DFT results

[B2GP-PLYP-D3(BJ)//ωB97X-D3(BJ)] gas-phase dissociation Ge(OH)(OtBu) → Ge(OH) + OtBu (remark: not checked against measurements): bond dissociation energy at 0 K = 4.13 eV